Compound & Symmetry & Case & Functional & Remark & Result \\
\hline
hexagonal molybdenum antimonide (MoSb) & P6₃/mmc & - & PBEsol & doubtful & average vF 3.530 10⁵ m/s \\
rocksalt AgF & - & - & PBE+SOC & - & average vF 2.081 10⁵ m/s \\
trigonal Ag-Cu-Sn compound Ag₂CuSn & P3m1 & - & SCAN & doubtful & average vF 9.412 10⁵ m/s \\
delafossite PdCoO₂ & - & -1.5% strain along the [11-20] axis, no transverse cell relaxation & PW91 & - & average vF 4.756 10⁵ m/s \\
tetragonal ordered In₀.₅Ga₀.₅Bi & P-4m2 & - & LDA & - & average vF 6.335 10⁵ m/s \\
trigonal ordered Si₀.₅Sn₀.₅ & P-3m1 & - & PBE & - & average vF 4.405 10⁵ m/s; polycrystalline shear modulus in the Voigt-Reuss-Hill approximation 21.97 GPa; modulus of elasticity (Hill average) 57.19 GPa; second-order elastic constant C11 69.48 GPa; second-order elastic constant C12 36.26 GPa; second-order elastic constant C13 29.39 GPa \\
PdSe & P63/mmc & +2% uniaxial strain along [0001] & PBEsol & - & average vF 4.547 10⁵ m/s; ΔE vs. the undeformed cell 2.142 meV per atom; uniaxial stress (tension positive) 1.964 GPa \\
trigonal Nb-Mo compound NbMo₂ & P-3m1 & (0001) biaxial strain, ε = +1.2% & r²SCAN & doubtful & average vF 7.553 10⁵ m/s; ΔE vs. the undeformed cell 4.609 meV per atom \\
B2 ScAg & Pm-3m & - & PBEsol & doubtful & average vF 4.466 10⁵ m/s \\
TiVMnFe & P4mm & at 5 GPa & LDA & - & average vF 3.491 10⁵ m/s \\
cubic Ti-Ta-Ru compound TiTaRu₂ & Fm-3m & - & PBEsol & - & average vF 3.344 10⁵ m/s \\
tetragonal Ca-Hg-Sn compound CaHgSn₂ & P4/mmm & - & PBEsol & doubtful & average vF 6.650 10⁵ m/s \\